{"formula": "CH3O(ads) on Rh(111)", "case": "1.01 nm² cell", "xc": "r2SCAN+rVV10//rev-vdW-DF2", "remark": "the slab's lower magnetic state isn't used", "adsorbate formation energy, averaged over all adsorbates at 1.0/nm², with respect to CH4(g), H2O(g) and H2(g) [eV]": 0.79, "adsorbate formation energy, averaged over all adsorbates at 3.0/nm², with respect to CH4(g), H2O(g) and H2(g) [eV]": 0.82, "adsorbate formation energy, averaged over all adsorbates at 4.0/nm², with respect to CH4(g), H2O(g) and H2(g) [eV]": 0.83, "adsorbate formation energy, averaged over all adsorbates at 5.0/nm², with respect to CH4(g), H2O(g) and H2(g) [eV]": 0.92, "adsorbate formation energy, averaged over all adsorbates at 6.0/nm², with respect to CH4(g), H2O(g) and H2(g) [eV]": 0.96, "adsorbate formation energy, averaged over all adsorbates at 7.0/nm², with respect to CH4(g), H2O(g) and H2(g) [eV]": 0.99}
{"formula": "La2O3 (0001) facet (hexagonal phase, hydroxylated with OH, rearranged) with Br in place of OH at an areal density of 7.5 nm⁻²", "case": "1.20 nm² cell", "xc": "RPBE//r2SCAN+rVV10", "remark": "a rebuilt layer, which a real surface needn't reach", "modification-induced vacuum level shift, measured against the potential deep inside the slab [eV]": 1.59}
{"formula": "first intermediate in the aqueous cleavage of the Si-O bond of SiF3-OAs(OH)2 (a cluster model of arsenic-doped oxide) by H3PO4", "case": "3 further explicit waters, etchant at 1 mol/L, associative path; at this point: adduct", "xc": "ωB97M-V/SMD//B3LYP-D4", "Wiberg bond index of the Si–O bond to the leaving group": 0.71, "IAO partial charge of the central Si [e]": 2.00, "IAO-derived partial atomic charge on the O being displaced [e]": -0.96}
{"formula": "non-crystalline Ga-Zn oxide of metal composition Ga:Zn = 5:1", "case": "O atom (bonded to 2 Ga; to 3 Ga without the defect; 1.85 Å from the defect) at an O vacancy (charge +2; the missing O was bonded to 4 Ga; nearest metals Ga at 1.9 Å, Ga at 2.1 Å, Ga at 2.2 Å, Ga at 2.4 Å and Ga at 3.6 Å)", "xc": "r²SCAN", "remark": "such values missed their lab check; a learned potential made the glass", "NQCC C_Q for ¹⁷O [MHz]": 4.93, "η (EFG)": 0.88}
{"formula": "the gas-phase dissociative electron attachment e⁻ + thiophene → C4H3S⁻ (SMILES [c]1ccsc1) + H", "xc": "B2GP-PLYP-D3(BJ)//ωB97X-D3(BJ)", "remark": "not checked against measurements", "minimum energy thermochemically required for the reaction at 0 K [eV]": 3.36}
{"formula": "As2Se3", "sg": "C2/m", "case": "interstitial Si", "xc": "HSE", "remark": "a further charge may be stable; a lower state may be missing; this method missed its lab check", "q_min (lowest stable charge state) [e]": 0.00}
{"formula": "V_O + N near the interface of a-HfO2 on a-InGaZn4O7", "case": "0.2 Å into the amorphous HfO2 from interface 1", "xc": "HISS", "remark": "one site in one model; a metastable level in HSE06; the glass itself may hold the carrier; the same calculation in HSE06 missed its lab check", "trap energy E_T − E_V for the 0/-1 transition, with respect to the a-InGaZn4O7 valence band [eV]": 2.61}
{"formula": "ZnInGaO4 (indium gallium zinc oxide)", "sg": "R3m", "case": "Mg interstitial defect", "xc": "r²SCAN", "net atomic charge of Mg from Bader analysis, defect charge state +2 [e]": 1.73}
{"formula": "amorphous sp²-bonded BN", "xc": "DD-PBE0 on r2SCAN+rVV10 cells", "remark": "the glass is a bond-switching model", "calculated E_LUMO − E_HOMO, including tail states [eV]": 4.33}
{"formula": "diamond cubic Si", "sg": "Fd-3m", "case": "interstitial Os, charge 0, spin 1, about Td symmetry, nucleus: Si with 4 Si at 2.35 to 2.36 Å, 4.51 Å from the atom with the most spin, mean of 12 alike", "xc": "HSE", "remark": "the isotropic part lacks core polarization", "²⁹Si a_iso [MHz]": -11.9, "silicon-29 dipolar hyperfine coupling constant (A∥ − A_iso)/2 [MHz]": -0.85}
{"formula": "the gas-phase dissociation Mo(CO)4(NH3) → Mo(CO)3(NH3) + CO", "xc": "B2GP-PLYP-D3(BJ)//ωB97X-D3(BJ)", "remark": "not checked against measurements", "bond dissociation energy at 0 K [eV]": 1.62}
{"formula": "clean Mo(110)", "case": "reaction [C5H7O2]* + MoCl5 → Cl* + [C5H7O2]MoCl4* at a full inhibitor layer of acetylacetone (enol) (bound by Hacac → C5H7O2* + ½ H2; 3.3 per nm²), 1.54 nm² cell", "xc": "optB88-vdW//r2SCAN+rVV10", "remark": "not checked against measurements; from a constrained structure, not a true saddle", "TS energy relative to separated reactants [eV]": -0.48}
{"formula": "gas-phase reaction SeH(NEt2) → SeH(NHEt) + C2H4", "xc": "transition-state theory on r2SCAN-D4//PBE0-D3(BJ)", "remark": "not checked against measurements", "log10(k∞/s⁻¹) at 200 °C": -13.6, "log10(k∞/s⁻¹) at 300 °C": -8.8, "log10(k∞/s⁻¹) at 400 °C": -5.4}
{"formula": "gas-phase reaction HN(CH3)2 + cyclo[CH2SiH2CH2SiH2] → CH3N(CH3)SiH2CH2SiH2CH3", "case": "second reactant: a molecular model of a carbosilane ring of two Si; surface modeled: a low-k organosilicate", "xc": "PBE0-D3(BJ)//ωB97X-D3(BJ)", "remark": "not checked against measurements", "Δ‡H at 298 K (singlet PES, referenced to separated reactants) [kJ mol⁻¹]": 89.8}
{"formula": "amorphous In-Ga-Zn-O (In:Ga:Zn = 1:3:6)", "case": "O atom (bonded to 1 In, 1 Ga and 1 Zn; 2.93 Å from the defect) at an O vacancy holding one H (charge +1; as H on metal; the missing O was bonded to 2 Ga and 2 Zn; nearest metals Ga at 1.9 Å, Zn at 2.1 Å, Zn at 2.5 Å, Ga at 3.0 Å and Zn at 3.1 Å)", "xc": "r²SCAN", "remark": "such values missed their lab check; a learned potential made the glass", "NQCC C_Q for ¹⁷O [MHz]": 4.59, "η (EFG)": 0.84}
{"formula": "unsupported (101) nanosheet comprising 6 cationic layers of orthorhombic Pca21-HfO2", "case": "polar axis c, bare", "xc": "r2SCAN on r2SCAN+rVV10 geometries", "remark": "not checked against measurements", "ΔE_bulk of the parent phase relative to the m-phase (P21/c) [meV per cation]": 61.7}